Simulation summary

Pt-Cu-Al compound PtCuAl3 (Imm2, orthorhombic) / GGA-PBEsol / volume: 14.3 Å3/atom
C12H12Br2Cl2AuN2 (P-1, triclinic) / r2SCAN+D3(BJ) / volume: 12.3 Å3/atom